formula, symmetry, case, theory, result, experimental value
PbZnSSe, "R3m, #160", -, PET-OMAD-S (machine-learned potential), lowest optical phonon at the zone centre (negative if imaginary) 43.43 cm⁻¹, -
Cs2RbI3, "I4/mmm, #139", -, GGA-PBEsol, lowest optical phonon at the zone centre (negative if imaginary) 19.81 cm⁻¹; mean electronic relative permittivity 2.869, -
Bi2SeTe2, -, sheet, DFT-LDA, lowest optical phonon at the zone centre (negative if imaginary) 40.25 cm⁻¹, -
ScCuTi2O6, "I-42m, #121", -, MACE-MPA-0 (machine-learned potential), lowest optical phonon at the zone centre (negative if imaginary) -256.4 cm⁻¹, -
YAlB2N4, "P3m1, #156", -, PET-OMat-S (machine-learned potential), lowest optical phonon at the zone centre (negative if imaginary) -66.35 cm⁻¹, -
CdCl2, "Pnnm, #58", on the lattice of CaCl2, GGA-PBEsol, lowest optical phonon at the zone centre (negative if imaginary) 42.29 cm⁻¹; mean electronic relative permittivity 3.852; long-wavelength refractive index (mean over directions) 1.962, "unstrained CdCl2 (R-3m): refractive index = 1.714 (at 589 nm, least principal value)"
TaMo, "Cmmm, #65", +1.2% shear strain between [100] and [010], GGA-PBE, lowest optical phonon at the zone centre (negative if imaginary) 166.8 cm⁻¹, -
CuPt-type In0.5Ga0.5P, -, -, r2SCAN meta-GGA, lowest optical phonon at the zone centre (negative if imaginary) 64.01 cm⁻¹, -
CoTa2O6, "C2/m, #12", -, CHGNet 0.3.0 (machine-learned potential), lowest optical phonon at the zone centre (negative if imaginary) -157.6 cm⁻¹, -
monoclinic ZrO2, -, -, PET-OMat-S (machine-learned potential), lowest optical phonon at the zone centre (negative if imaginary) 92.58 cm⁻¹, -
PtRu3GeSi3, Pm, -, MACE-MPA-0 (machine-learned potential), lowest optical phonon at the zone centre (negative if imaginary) 85.17 cm⁻¹, -
TiAlN2, P4/mmm, -, MACE-MPA-0 (machine-learned potential), lowest optical phonon at the zone centre (negative if imaginary) 200.6 cm⁻¹, -